Q: What does r2SCAN meta-GGA give for MoO3 (space group P63)?
A: The vibrational entropy (50 K) is 4.0 J/(mol K).

Q: What does r2SCAN meta-GGA give for Sc<sub>6</sub>Al<sub>2</sub>N (space group Fm-3m)?
A: The vibrational entropy (50 K) is 11.7 J/(mol K), the vibrational entropy (100 K) is 59.4 J/(mol K), the vibrational entropy (200 K) is 162.0 J/(mol K), the vibrational entropy (298 K) is 237.6 J/(mol K), the vibrational entropy (600 K) is 386.1 J/(mol K) and the vibrational entropy (1000 K) is 498.6 J/(mol K).